Calculated properties

Task: estimate the r2SCAN+U+rVV10 result for Sr₄Ti₃O₁₀ (I4/mmm).
Answer: K_0 167 GPa

Q: What does PBEsol+DMFT at 600 K with a fixed double counting, paramagnetic give for Ti₈Nb (I4/mmm)?
A: The computed paramagnetic-phase band gap from dynamical mean-field theory is 0.0 eV, the DMFT mass enhancement is 1.20, the Sommerfeld coefficient γ per formula unit from DMFT is 43.8 mJ/(mol K²), the max. local √⟨m_z²⟩ (DMFT) is 1.77 μB and the largest screened local moment along one axis from paramagnetic DMFT is 0.20 μB.

Task: estimate the PBEsol+DMFT at 600 K with a fixed double counting, paramagnetic result for MnFe3Si4 (R3).
Answer: computed paramagnetic-phase band gap from dynamical mean-field theory 0.0 eV, DMFT mass enhancement 1.67, Sommerfeld coefficient γ per formula unit from DMFT 32.2 mJ/(mol K²), max. local √⟨m_z²⟩ (DMFT) 1.99 μB and largest screened local moment along one axis from paramagnetic DMFT 0.79 μB

Task: estimate the r2SCAN result for Sc2Se2S (Fddd).
Answer: cell volume per atom 23.2 Å3/atom

Q: What does r2SCAN give for ordered PbHf₀.₅Zr₀.₅O₃ (R3)?
A: The modulus of elasticity in shear is 59 GPa and the E is 145 GPa.

Q: What does AMSET (on r2SCAN's bands) give for Tl₂GeS₃ (P-1)?
A: The electron drift mobility in the PV cell is 19.5 cm²/Vs and the hole mobility μ_p in the solar cell is 8.4 cm²/Vs.

Q: What does r2SCAN give for B₅H₉ (pentaboron nonahydride) (I4mm)?
A: The formation enthalpy is -0.05 eV atom⁻¹.

Task: estimate the r2SCAN result for La₂Ir₂O₇ (Fd-3m).
Answer: mass density 8.91 g/cc, energy relative to competing phases 19 meV atom⁻¹, cohesive energy of the solid 6.01 eV atom⁻¹ and DOS at E_F 0.40 per eV per atom